rev-vdW-DF2 gives gaseous Ga(C19H36N3)Cl2 (C19H36N3 has SMILES CC(C)N(C(=NC1CCCCC1)[N-]C1CCCCC1)C(C)C) (from the crystal with space group C2/c, 2 formula units per primitive cell, hypothetical packing copied from the Al analogue) a permanent electric dipole moment (μ) of 7.68 D, a mean distance between bonded gallium and chlorine atoms of 2.169 Å and a mean distance between bonded gallium and nitrogen atoms of 1.970 Å.